Simulation summary

| Compound | Symmetry | Case | Functional | Result |
|---|---|---|---|---|
| YNb2B6 | - | (10-10) film, about 14 Å thick ({11-20} on the underlying hexagonal axes), with Cr for the outermost Nb | DFT-PBEsol | mean distance to the nearest neighbour 1.976 Å; height between the outermost atoms 12.49 Å; distance from a replaced site to the nearest atom of the rest of the film 2.270 Å |
| Ag2Cr2SnS6(0 1 0) slab | C2/m | 10.7 Å thick film | DFT-r2SCAN | mean distance to the nearest neighbour 2.355 Å; distance between the film's outermost nuclei 9.205 Å; shortest distance between two atoms 2.274 Å |
| PdAuSnSb | - | (11-20) film, about 8 Å thick, with In for the outermost Sn | DFT-PBEsol | mean distance to the nearest neighbour 2.680 Å; height between the outermost atoms 6.348 Å; distance from a replaced site to the nearest atom of the rest of the film 2.707 Å |
| Ti2RhNiSb2(11-20) slab | R3m | 10.5 Å thick film | DFT-PBEsol | mean distance to the nearest neighbour 2.499 Å; distance between the film's outermost nuclei 8.896 Å; shortest distance between two atoms 2.364 Å |